* InP, (110)-oriented film, ~8 Å thick, outermost P replaced by N: PBEsol mean distance to the nearest neighbour 2.257 Å, height between the outermost atoms 5.338 Å, distance from a replaced site to the nearest atom of the rest of the film 2.130 Å
* trigonal AlGaNP (11-20) (space group P3m1), film thickness 5.3 Å: PBEsol ionization potential 5.44 eV
* PtTe (space group R-3m), (10-11) surface, 6.8 Å film: PBE (remark: doubtful) density of states within about 0.2 eV of the Fermi level 0.463 states/eV per atom
* monoclinic S5Se5Sn4V (space group Cm), Cl_S (site 5 of 5), doped with 20% chlorine: PBE+D3(BJ) (remark: doubtful: the moment doesn't fit the electron count, so bands are partly filled on this k-mesh) net spin moment of the cell 1.891 μB, largest spin moment on one atom 1.617 μB
* tetragonal InN4Sc2Y (space group I-4m2): PBE hole mass (harmonic mean over directions) 0.408 m_e, shear modulus (Hill average) 117.8 GPa, Young's modulus (Hill average) 288.8 GPa, elastic constant C11 308.4 GPa, elastic constant C12 106.1 GPa
* rhombohedral ordered Ga0.25Al0.75P0.5Sb0.5 (space group R3m): PBE bulk modulus 59 GPa
* Mg4Se3S (space group Pm-3m), Cl substituting for S, 1 in 4: r2SCAN+rVV10 (remark: doubtful) net spin moment of the cell 0.111 μB, largest spin moment on one atom 0.005 μB
* CsCl-type MgSc (110), film thickness 15.1 Å: r2SCAN density of states within about 0.2 eV of the Fermi level 1.296 states/eV per atom